First-principles data

At the BEEF-vdW level, a neutral Ta antisite on the Nb site (site 2 of 2) in NbTaVC3 in P3m1 (48-atom cell, from the pure elements) (remark: doubtful: it includes the strain energy of another functional's geometry) shows a formation energy E_f of -0.10 eV.

At the PBEsol level, the neutral Ag vacancy in Ag2Sr3 in R-3 (30-atom cell, Ag-rich) shows a formation energy E_f of 0.72 eV.

According to HSE06, the neutral Sn vacancy in SnPd2Sc2 in R-3m (35-atom cell, from the pure elements) (remark: doubtful: it includes the strain energy of another functional's geometry) has a formation energy E_f of 3.63 eV.

According to HSE06, a neutral Cu vacancy in Y5AgCu2 in I4/mcm (32-atom cell, from the pure elements) (remark: doubtful: it includes the strain energy of another functional's geometry) has a formation energy E_f of 0.96 eV.

According to r²SCAN, a neutral Cu antisite on the Ni site in CuNiBa2 in R3m (28-atom cell, from the pure elements) has a formation energy E_f of -0.15 eV.

According to r2SCAN+rVV10, a neutral Sc vacancy (site 3 of 3) in Sc5Ru4Ga in P4/mmm (40-atom cell, from the pure elements) has a formation energy E_f of 3.65 eV.

At the MACE-MPA-0 (machine-learned potential) level, the neutral Ge vacancy (site 7 of 9) in ordered Sn0.0625Ge0.5625Si0.375 in R3m (48-atom cell, from the pure elements) shows a formation energy E_f of 2.01 eV.

According to r2SCAN+D3(BJ)+SOC, the neutral Cu interstitial in ordered GaTe0.375Se0.625 in Cm (32-atom cell, from the pure elements) (remark: doubtful: it includes the strain energy of another functional's geometry) has a formation energy E_f of 1.94 eV.